| compound | space group | case | experiment | theory | remark | result |
|---|---|---|---|---|---|---|
| monoclinic ordered HfS0.75Se1.25 | Pm, monoclinic | neutral missing Hf atom (site 1 of 4), 24-atom supercell | - | r²SCAN+D3(BJ) | doubtful: the cell, or its vacuum, may be too small for this result | mean radial displacement of the defect's first coordination shell (positive outward) 0.040 angstrom; maximum atomic displacement in the host lattice 1.192 angstrom |
| rhombohedral NaLaTl2I6 | R3, rhombohedral | - | - | Hartree-Fock | - | modulus of rigidity (Hill average) 2.94 GPa; E_Hill 7.82 GPa; C11 13.42 GPa; C12 7.37 GPa |
| Mg2Sc3Cu | P4/mmm | (110) surface, 6.9 Å film | - | PBEsol | doubtful | density of electronic states g(E) within roughly 0.2 eV on either side of the Fermi level 1.289 states/eV per atom |
| orthorhombic TiNbZnSn | Pmmm, orthorhombic | neutral Sn-on-Zn antisite defect, 32-atom supercell, elemental reference states | - | r2SCAN | - | defect formation energy 0.83 eV |
| monoclinic In6GaBi2 | C2/m, monoclinic | - | - | HSE06 | - | calculated band gap 0.00 eV |
| monoclinic Ga2Se3 | - | Cl atom occupying a Se lattice site (site 2 of 3), 1 of 30 replaced | undoped Ga2Se3 (β, Cc): band gap = 1.98 eV (300 K, electrical) | HSE06 | - | calculated max. energy gap near E_F 1.946 eV; calculated gap between the highest occupied and lowest unoccupied levels 0.000 eV |
| monoclinic Y2Pt2In3 | C2/m, monoclinic | - | - | HSE06 | - | calculated band gap 0.00 eV |
| monoclinic Cs2Cu2CrTe4 | C2/m, monoclinic | - | - | AM05 | - | net spin moment 0.32 Bohr magnetons per atom |